[r2SCAN ΔSCF on r2SCAN+rVV10 geometries] β-Si3N4(0001) with 6.0 NH2 and 6.0 NH per nm², surface N atom (bonded to 2 H and 2 Si; donating 2 H bonds to N; 1.4 Å below the adsorbate-free surface's top heavy atom) beside the adsorbed product of the step N-H* + WF6 → N-WF5* + HF, coverage 0.67 per nm² (remark: its lab check passed, but had no case like this; the product may have lower forms): core-level N 1s binding energy (from the vacuum level of the adsorbate-free surface, calibrated to one measured line) = 402.94 eV, core-level N 1s binding-energy shift (relative to the substrate's own line) = 2.52 eV, initial-state part of the N 1s shift (relative to the substrate's own line) = 2.02 eV, final-state (screening) part of the N 1s shift (relative to the substrate's own line) = 0.50 eV
[RPBE ΔSCF on r2SCAN+rVV10 geometries] clean C54-TiSi2(001), N atom (bonded to 3 Si) of intact adsorbed trisilylamine, adsorbed at a surface density of 0.64 × 10¹⁴ per cm² (remark: its lab check passed, but had no case like this; the thin slab distorts; the surface is metastable, as it has a lower form; at best metastable, as a reacted form is lower; a bond of the surface opens): core-level N 1s binding energy (from the Fermi level, calibrated to one measured line) = 397.90 eV
[PBEsol ΔSCF on r2SCAN+rVV10 geometries] amorphous SiO2 surface at a coverage of 4.1 OH per nm², N atom (in C4H12N2Zr; bonded to 2 C and Zr; one of 2 alike) of the adsorbed product of the step O-H* + O-Zr(NMe2)3* → (O)2Zr(NMe2)2* + HNMe2 (earlier: Zr(NMe2)4 binds at O-H and loses NMe2 as HNMe2), adsorbed at a surface density of 0.69 × 10¹⁴ per cm² (remark: its lab check passed, but had no case like this; one small patch, and a learned potential made the glass; the surface is metastable, as it has a lower form; the product may have lower forms): core-level N 1s binding energy (from the vacuum level of the adsorbate-free surface, calibrated to one measured line) = 403.59 eV
[HSE06 ΔSCF on r2SCAN+rVV10 geometries] amorphous Al2O3 with 7.2 F atoms/nm², N atom (bonded to N) of intact adsorbed N2O, adsorbed at a surface density of 0.90 × 10¹⁴ per cm² (remark: its lab check passed, but had no case like this; one small patch, and a learned potential made the glass; the surface is metastable, as it has a lower form; less sure, as electrons probably drifted into a level that the hole pulls down): core-level N 1s binding energy (from the vacuum level of the adsorbate-free surface, calibrated to one measured line) = 409.73 eV
[r2SCAN ΔSCF on r2SCAN+rVV10 geometries] bare Ru(0001), N atom (in C8H20N2Si; bonded to H, C and Si) of reacted SiH2(NHtBu)2 (split into C8H21N2Si (on Ru) and H (on Ru)), coverage 0.63 per nm² (remark: its lab check passed, but had no case like this; other products may be lower): core-level N 1s binding energy (from the Fermi level, calibrated to one measured line) = 397.85 eV
[RPBE ΔSCF on r2SCAN+rVV10 geometries] (110) surface of molybdenum with a 2×1 superstructure of oxygen in threefold hollows at half-monolayer coverage, N atom (bonded to 3 H, and to Mo of the surface) of intact adsorbed NH3, adsorbed at a surface density of 0.89 × 10¹⁴ per cm²: core-level N 1s binding energy (from the Fermi level, calibrated to one measured line) = 400.29 eV
[PBEsol ΔSCF on r2SCAN+rVV10 geometries] amorphous HfO2 with 6.7 F atoms/nm², N atom (bonded to 2 H and C, and to Hf of the surface) of intact adsorbed aniline, adsorbed at a surface density of 0.84 × 10¹⁴ per cm² (remark: its lab check passed, but had no case like this; one small patch, and a learned potential made the glass; the surface is metastable, as it has a lower form): core-level N 1s binding energy (from the vacuum level of the adsorbate-free surface, calibrated to one measured line) = 406.52 eV
[r2SCAN ΔSCF on r2SCAN+rVV10 geometries] bare (111)-oriented iridium surface, N atom (in C6H18N3Si; bonded to 2 C and Si, and to Ir of the surface; one of 2 alike) of reacted SiH(NMe2)3 (split into C6H18N3Si (on Ir) and H (on Ir)), adsorbed at a surface density of 0.98 × 10¹⁴ per cm² (remark: its lab check passed, but had no case like this; other products may be lower): core-level N 1s binding energy (from the Fermi level, calibrated to one measured line) = 399.11 eV
[PBEsol ΔSCF on r2SCAN+rVV10 geometries] adsorbate-free Si(100) with buckled Si-Si dimers in a p(2×2) arrangement, N atom (in C4H10N; bonded to 2 C, and to Si of the surface) of reacted SiH3(NEt2) (split into SiH3 (on Si) and C4H10N (on Si)), adsorbed at a surface density of 0.85 × 10¹⁴ per cm² (remark: its lab check passed, but had no case like this; other products may be lower): core-level N 1s binding energy (from the vacuum level of the adsorbate-free surface, calibrated to one measured line) = 403.06 eV
[r2SCAN ΔSCF on r2SCAN+rVV10 geometries] clean, distorted cubic TaN(100) surface, surface N atom (bonded to 3 Ta, and to Si of the adsorbate; 0.8 Å above the adsorbate-free surface's top heavy atom) beside reacted SiH3(NiPr2) (split into C6H16NSi (on N and Ta) and H (on Ta)), adsorbed at a surface density of 0.65 × 10¹⁴ per cm² (remark: its lab check passed, but had no case like this; the thin slab distorts; the surface is metastable, as it has a lower form; the slab is probably too thin, so it may be 0.4 eV off; other products may be lower): core-level N 1s binding energy (from the Fermi level, calibrated to one measured line) = 396.70 eV, core-level N 1s binding-energy shift (relative to the substrate's own line) = -1.73 eV, initial-state part of the N 1s shift (relative to the substrate's own line) = -1.87 eV, final-state (screening) part of the N 1s shift (relative to the substrate's own line) = 0.14 eV
[PBEsol ΔSCF on r2SCAN+rVV10 geometries] OH-covered 4H-SiC (0001) face (one OH per topmost silicon atom), N atom (in C5H9N2, which has no bond to the surface; bonded to 3 C; one of 2 alike) of reacted 1,3-dimethylimidazol-2-ylidene (turned into C5H9N2 (with H from the slab, with no bond to the surface)), adsorbed at a surface density of 1.02 × 10¹⁴ per cm² (remark: an idealized termination; other products may be lower; less sure, as electrons probably drifted into a level that the hole pulls down): core-level N 1s binding energy (from the vacuum level of the adsorbate-free surface, calibrated to one measured line) = 407.58 eV
[HSE06 ΔSCF on r2SCAN+rVV10 geometries] gaseous tris(dimethylamido)antimony (Sb(NMe2)3), N atom (bonded to 2 C and Sb; one of 3 alike), isolated molecule (remark: its lab check passed, but lacked some of these elements): core-level N 1s binding energy (from the vacuum level, calibrated to one measured line) = 403.35 eV, core-level N 1s binding-energy shift (relative to N bonded to 3 H in gaseous NH3) = -2.17 eV
[RPBE ΔSCF on r2SCAN+rVV10 geometries] TiN(111), with a full layer of NH in the places of the next N, surface N atom (bonded to 3 Ti, and to Mo of the adsorbate; 0.1 Å above the adsorbate-free surface's top heavy atom) beside the adsorbed product of the step N-H* + MoO2Cl2 → N-MoO2Cl* + HCl, coverage 1.08 per nm² (remark: its lab check passed, but had no case like this; an idealized termination; the product may have lower forms): core-level N 1s binding energy (from the Fermi level, calibrated to one measured line) = 396.73 eV, core-level N 1s binding-energy shift (relative to the substrate's own line) = -0.48 eV